PET-OMAD-S (machine-learned potential) predicts that V$_{6}$TeSe (P3, #143) (at 12 GPa) has a volume of 12.8 A^3/atom.
TASK gives NiHgF$_{6}$ (R$\bar{3}$, #148) (remark: doubtful) a m$_{h}$* (harmonic average over directions) of 3.534 m₀.